Formula; Case; Method; Remark; Removal energy of the most easily removed site found, with surface species providing any ligands [eV]
Br adsorbed on clean Mo(211), coverage 4.1 nm⁻²; removal of one surface atom as Mo(g), simulation cell with a 0.97 nm² cross-section parallel to the surface; rev-vdW-DF2//r²SCAN+rVV10; "not checked against measurements; an upper bound; r2SCAN+rVV10's magnetism here may be an artefact"; 7.82